H at the O position (HO) (site 1 of 3) in langasite-type Ba<sub>3</sub>Ga<sub>3</sub>Si<sub>2</sub>NbO<sub>14</sub> (3.57% H) was studied in DFT-HSE06 (remark: doubtful: a missing or small moment may come from starting with too little spin, or none), where its calculated widest gap near the Fermi level equals 5.047 eV and its calculated gap between filled and empty levels equals 0.000 eV.
A neutral Ge vacancy (VGe) in rhombohedral ZnGeN<sub>2</sub> (zinc germanium nitride) (R3m) (28-atom cell) was studied in PBE0 (remark: doubtful: the moment doesn't fit the electron count, so bands are partly filled on this k-mesh), where its calculated widest gap near the Fermi level equals 1.372 eV, its calculated gap between filled and empty levels equals 0.000 eV, its net spin moment of the cell equals 1.25 μB and its largest spin moment on one atom equals 0.975 μB. Experiment gives undoped ZnGeN2 (Pna21) a band gap of 3.4 eV (photoluminescence).
Sr at the Ca position (SrCa) in tetragonal CaPdF<sub>4</sub> (I4/mcm) (1 in 4) was studied in DFT-r2SCAN, where its calculated widest gap near the Fermi level equals 2.435 eV and its calculated gap between filled and empty levels equals 1.526 eV.
A neutral Al vacancy (VAl) (site 1 of 2) in monoclinic Al<sub>2</sub>TaNbO<sub>8</sub> (Cm) (36-atom cell) was studied in r²SCAN+rVV10, where its calculated widest gap near the Fermi level equals 2.991 eV and its calculated gap between filled and empty levels equals 0.708 eV.